Simulation summary

- Rb3MnO4 in I-42m: DFT-PBE magnetization M 0.00 μ_B/atom